Calculated properties

Compound  Symmetry  Functional  Result
Hf₃Ge  No. 82  r2SCAN meta-GGA  occupation n_5d per Hf atom 3.0; barycentre of the filled part of the Hf 5d band referenced to the Fermi energy -1.54 eV; occupation n_4s per Ge atom 1.3; barycentre of the filled part of the Ge 4s band referenced to the Fermi energy -9.15 eV; occupation n_4p per Ge atom 3.1; barycentre of the filled part of the Ge 4p band referenced to the Fermi energy -3.03 eV
C₆H₁₅NO₂  No. 2  r²SCAN+rVV10  electron band mass 1.90 m₀
Pd₁₄CuSb  No. 38  r2SCAN meta-GGA  product of resistivity and electron mean free path along the least favourable axis 19.9 ×10⁻¹⁶ Ω m²; charge-current spin polarization P_j 4 %
GaV₄Te₄Se₄  No. 216  r2SCAN meta-GGA  Te-site field-gradient asymmetry parameter 0.00; electric field gradient V_zz at Se -9.05 ×10²¹ V/m²; Se-site field-gradient asymmetry parameter 0.00